DFT results

Formula  Symmetry  Case  Method  Remark  Result
amorphous In-Ga mixed oxide with a molar In-to-Ga ratio of 1:2  -  In atom (with a share of the trapped electrons; neighbours O at 2.11, 2.17, 2.19, 2.24 and 2.27 Å; nearest metal In at 2.75 Å; 6.0 Å from the defect) at an O vacancy holding one H (charge -1; as H on metal; the missing O was bonded to 4 Ga; nearest metals Ga at 1.7 Å, Ga at 2.0 Å, Ga at 2.2 Å, Ga at 2.2 Å and Ga at 3.3 Å)  HSE06 on r2SCAN geometries  such values missed their lab check, which had only other elements; a learned potential made the glass; it may ionize in a larger cell; metals trap two of the electrons, and in HSE06 such forms are almost never as stable as charge +1  ¹¹⁵In NQCC (C_Q) 190 MHz; asymmetry η_Q of the quadrupole coupling tensor 0.29
atomic H adlayer on Al-terminated NiAl(100)  -  supercell area of 1.0 nm²  optB88-vdW//rev-vdW-DF2  not checked against measurements  adlayer formation energy per adsorbate at 14.1/nm², with gas-phase H2 as the reference state -0.26 eV; adlayer formation energy per adsorbate at 16.1/nm², with gas-phase H2 as the reference state -0.22 eV; adlayer formation energy per adsorbate at 20.1/nm², with gas-phase H2 as the reference state -0.13 eV; adlayer formation energy per adsorbate at 23.1/nm², with gas-phase H2 as the reference state -0.08 eV
SOCl2 adsorbate on a clean RuAl(110) substrate  -  non-dissociative adsorption, θ = 1.00 nm⁻²  r2SCAN+rVV10  this method missed its lab check; partly dissociated, with a bond stretched by over 18%; at best metastable, as a reacted form is lower in r2SCAN+rVV10  ΔE_ads (negative means binding) -3.01 eV
gaseous Mo(C2H4)(CO)⁺  -  sextet, cation of: carbonyl(ethylene)molybdenum  ωB97M-V//ωB97X-D3(BJ)  the doublet is spin-contaminated, so the true gap may differ much; a ground state's spin is unsure  electronic energy of the S = 1/2 state with respect to the S = 5/2 state 0.59 eV
otherwise H-passivated Si(001)-2×1 surface  -  reaction AsH2C(CH3)3(g) → AsHC(CH3)3* + H* (dissociative adsorption) at the two atoms of one dimer (bare Ge and bare Ge), 2.36 nm² supercell  r2SCAN+rVV10  -  d_As-Ge (new bond, final state) 2.44 Å; d_H-Ge (new bond, final state) 1.54 Å
LiNbO3  R3c  LiNbO3-type structure, in compression along [0001], other stresses relaxed  DFT (PBEsol)  past the first instability in r2SCAN  compressive load per unit instantaneous area at 18% axial shortening 36.1 GPa; compressive load per unit instantaneous area at 20% axial shortening 39.8 GPa; compressive load per unit instantaneous area at 22% axial shortening 43.1 GPa; compressive load per unit instantaneous area at 24% axial shortening 46.1 GPa; compressive load per unit instantaneous area at 26% axial shortening 49.1 GPa; compressive load per unit instantaneous area at 28% axial shortening 51.6 GPa
polar orthorhombic (Pca21) ZrO2 with Sc on 6.25% of the cation sites, compensating vacancies on 1.56% of the O sites and uncompensated vacancies on 3.12% of the O sites  -  stress-free, one quasi-random Zr30Sc2O61 cell  DFT (r2SCAN)  not checked against measurements  ⟨ε^S⟩, static relative permittivity 26.3; ε_∞ (mean) 5.42; clamped static relative permittivity along a (long axis) 21.9; ε_b at fixed strain (static) 27.1; static relative permittivity ε_r along the polar c-axis at constant strain 29.9
wurtzite GaN co-doped with Be on 4.17% of cation sites and O on 4.17% of anion sites  -  fully relaxed, single Ga46Be2N46O2 SQS  DFT (PBEsol)  not checked against measurements  c-axis longitudinal speed of sound under open-circuit conditions 7.99 km/s